We ran HSE06 hybrid DFT on the Zr interstitial in Si (charge 0, spin 1, about C3v symmetry, nucleus: Si with 4 Si at 2.31 to 2.47 Å and 1 Zr at 2.53 Å, 2.53 Å from the atom with the most spin, mean of 3 alike) (remark: the ground state is unsure; not fully relaxed) and found that its spin-up minus spin-down electron count in the atom's Voronoi cell is 0.052 electrons, its atomic s spin population ρs (PAW sphere) is 0.001 electrons, its Np↑ − Np↓ in the atom's PAW sphere is -0.005 electrons and its d-projected spin magnetization within the atom's PAW sphere is 0.013 electrons.